Calculated properties

Calculations on Na2Pb3PaSe6 (space group C2/m) with r²SCAN+rVV10 shifted to the HSE06 gap yield a computed absorption onset relative to the band gap of 1.19 eV, a direct absorption edge (α = 10 μm⁻¹) of 4.06 eV, an α$_{dir}$(589 nm) of 0.00 per μm and a η$_{max}$ of an ideal 0.5 μm thick solar cell (direct transitions only) of 6.2 %.

With r²SCAN+rVV10 shifted to the HSE06 gap, we obtain for TcNaCl$_5$ (space group C2/c, No. 15) a computed absorption onset relative to the band gap of 0.25 eV, a direct absorption edge (α = 10 μm⁻¹) of 3.03 eV, an α$_{dir}$(589 nm) of 0.00 per μm and a η$_{max}$ of an ideal 0.5 μm thick solar cell (direct transitions only) of 11.4 %.

With r²SCAN shifted to the HSE06 gap, we obtain for BiMgO3 (space group P21/c) a computed absorption onset relative to the band gap of 0.38 eV, a direct absorption edge (α = 10 μm⁻¹) of 2.74 eV, an α$_{dir}$(589 nm) of 0.00 per μm and a η$_{max}$ of an ideal 0.5 μm thick solar cell (direct transitions only) of 6.8 %.

Calculations on ZnRb$_2$SbH (space group P2$_1$/m, No. 11) with r²SCAN+rVV10 shifted to the HSE06 gap yield a computed absorption onset relative to the band gap of 0.08 eV, a direct absorption edge (α = 10 μm⁻¹) of 2.41 eV, an α$_{dir}$(589 nm) of 0.00 per μm and a η$_{max}$ of an ideal 0.5 μm thick solar cell (direct transitions only) of 15.7 %.

Calculations on TeS (space group P2$_1$2$_1$2$_1$, No. 19) with r²SCAN+rVV10 shifted to the HSE06 gap yield a computed absorption onset relative to the band gap of 0.22 eV, a direct absorption edge (α = 10 μm⁻¹) of 2.03 eV, an α$_{dir}$(589 nm) of 13 per μm and a η$_{max}$ of an ideal 0.5 μm thick solar cell (direct transitions only) of 24.2 %.

With r²SCAN+rVV10 shifted to the HSE06 gap, we obtain for In$_2$ZnSe$_3$S (space group P1, No. 1) a computed absorption onset relative to the band gap of 0.05 eV, a direct absorption edge (α = 10 μm⁻¹) of 3.16 eV, an α$_{dir}$(589 nm) of 0.98 per μm and a η$_{max}$ of an ideal 0.5 μm thick solar cell (direct transitions only) of 19.7 %.

With r²SCAN+rVV10 shifted to the HSE06 gap, we obtain for In$_4$MnZnSe$_8$ (space group P$\bar{4}$, No. 81) a computed absorption onset relative to the band gap of 0.06 eV, a direct absorption edge (α = 10 μm⁻¹) of 2.96 eV, an α$_{dir}$(589 nm) of 2.1 per μm and a η$_{max}$ of an ideal 0.5 μm thick solar cell (direct transitions only) of 21.1 %.

Calculations on RuBrCl$_6$ (space group C2/c, No. 15) with r²SCAN+rVV10 shifted to the HSE06 gap yield a computed absorption onset relative to the band gap of 0.00 eV, a direct absorption edge (α = 10 μm⁻¹) of 1.72 eV, an α$_{dir}$(589 nm) of 25 per μm and a η$_{max}$ of an ideal 0.5 μm thick solar cell (direct transitions only) of 31.8 %.

With r²SCAN+rVV10 shifted to the HSE06 gap, we obtain for SnLi$_2$K$_2$Te$_4$ (space group Fmm2, No. 42) a computed absorption onset relative to the band gap of 0.64 eV, a direct absorption edge (α = 10 μm⁻¹) of 2.64 eV, an α$_{dir}$(589 nm) of 0.21 per μm and a η$_{max}$ of an ideal 0.5 μm thick solar cell (direct transitions only) of 12.4 %.

With r²SCAN+rVV10 shifted to the HSE06 gap, we obtain for AsSeS (space group C2/m, No. 12) a computed absorption onset relative to the band gap of 0.52 eV, a direct absorption edge (α = 10 μm⁻¹) of 2.09 eV, an α$_{dir}$(589 nm) of 11 per μm and a η$_{max}$ of an ideal 0.5 μm thick solar cell (direct transitions only) of 15.6 %.

Calculations on HgTl$_2$I$_2$F$_2$ (space group C2/m, No. 12) with r²SCAN+rVV10 shifted to the HSE06 gap yield a computed absorption onset relative to the band gap of 0.44 eV, a direct absorption edge (α = 10 μm⁻¹) of 3.36 eV, an α$_{dir}$(589 nm) of 0.00 per μm and a η$_{max}$ of an ideal 0.5 μm thick solar cell (direct transitions only) of 4.5 %.

Calculations on PuAc$_6$O$_{12}$ (space group R$\bar{3}$, No. 148) with r²SCAN shifted to the HSE06 gap yield a computed absorption onset relative to the band gap of 0.69 eV, a direct absorption edge (α = 10 μm⁻¹) of 4.03 eV, an α$_{dir}$(589 nm) of 0.00 per μm and a η$_{max}$ of an ideal 0.5 μm thick solar cell (direct transitions only) of 2.6 %.